Computed values

3C-GaP, tungsten-on-gallium substitution (W_{Ga}), on 1 of 16 sublattice sites by HSE06 hybrid DFT → calculated ε(lowest unoccupied) − ε(highest occupied) 0.000 eV, cell spin magnetic moment 1 μ_B, largest local magnetic moment (spin contribution) 0.617 μ_B
Na3AuO2 [P42/mnm], manganese-on-gold substitution (Mn_{Au}), on 1 of 8 sublattice sites by GGA-PBEsol → calculated widest gap in the density of states around EF 1.213 eV, calculated ε(lowest unoccupied) − ε(highest occupied) 1.213 eV
Mg4YPt5 [P4/mmm] by HSE06 hybrid DFT → calculated band gap 0.00 eV
BaCrP2O7 [P-1], neutral native barium interstitial (Ba_{i}), 44-atom simulation cell by AM05 → cell spin magnetic moment 18 μ_B, largest local magnetic moment (spin contribution) 4.339 μ_B
TaW3S4Se4 [Cm], arsenic-on-selenium substitution (As_{Se}) (site 4 of 4), on 1 of 8 sublattice sites by SCAN+rVV10 (remark: doubtful: it includes the strain energy of another functional's geometry) → substitution energy 1.74 eV
KNa2P [Pmmn], neutral helium in an interstitial position (He_{i}), 32-atom cell, chemical potentials of the pure elements by GGA-PBEsol → defect formation enthalpy ΔHf 0.32 eV
Pt5S4Se6 [P-3m1], neutral selenium antisite on the platinum site (Se_{Pt}) (site 1 of 3), 45-atom cell, chemical potentials of the pure elements by PET-MAD-S 1.6+D3(BJ) (machine-learned potential) → defect formation enthalpy ΔHf 2.03 eV
Ti5Ru6Al [Immm], neutral carbon in an interstitial position (C_{i}), 24-atom cell, chemical potentials of the pure elements by HSE06 hybrid DFT (remark: doubtful: it includes the strain energy of another functional's geometry) → defect formation enthalpy ΔHf 2.13 eV
Hf3CoGa3(100) slab [C2/m], 9.3 Å thick by r2SCAN meta-GGA → WF 3.88 eV
ScVFe2 [P4/mmm] by r2SCAN meta-GGA (remark: doubtful) → mean Fermi speed 1.922 10⁵ m/s
HgZnS2 [Pmn21] by DFT-LDA → calculated band gap 0.30 eV
Na2PdSe2(100) slab [Cmc21], 7.4 Å thick by optB88-vdW → ionization potential 3.90 eV
YCuAl [P-62m] by AM05 → density of electronic states g(E) within roughly 0.4 eV on either side of the Fermi level 0.553 states/eV per atom
Sr2Mn2SnO8 [C2/m], (110) surface, 15.5 Å film by r²SCAN+rVV10 → electron affinity 3.32 eV
SrAu2SnSe4(010) slab [I222], 11.8 Å thick by DFT-LDA (remark: doubtful: it includes the strain energy of another functional's geometry) → surface formation energy 0.42 J/m2
Ca4Pd3AuAl4Ge4 [R3m] by r²SCAN-L (remark: doubtful: it includes the strain energy of another functional's geometry) → ΔEf -0.58 eV atom⁻¹
Fe3IrSi4 [R3], neutral Fe-on-Ir antisite, 32-atom cell by PBEsol+DMFT → largest screened d-shell local moment in the paramagnetic phase 0.431 μ_B, largest unscreened (instantaneous) d-shell local moment 1.664 μ_B
BaPbZr2O6 [Fm-3m] by SCAN → calculated band gap 3.25 eV
Sc2AgSi2 [P4/mbm] by r2SCAN meta-GGA → density of electronic states g(E) within roughly 0.4 eV on either side of the Fermi level 0.454 states/eV per atom
Ti3Ta2C4(001) slab [C2/m], 6.5 Å thick by vdW-DF-C09 → calculated band gap 0.00 eV
HgZnO2(11-20) slab [R-3m], 6.4 Å thick by GGA-PBEsol → electron affinity 4.38 eV
Sc2ZrPd [P4/mmm], neutral palladium antisite on the zirconium site (Pd_{Zr}), 32-atom simulation cell by vdW-DF3-opt2 → density of electronic states g(E) within roughly 0.4 eV on either side of the Fermi level 1.067 states/eV per atom
Ta5Nb2Ni6, slab cut parallel to the (10-11) plane, ca. 8 Å thick, in the ordered crystal's own setting, outermost Nb sites occupied by V by r2SCAN meta-GGA → WF 4.45 eV
BaTiH4 [R-3m] by GGA-PBEsol → ΔEf -0.29 eV atom⁻¹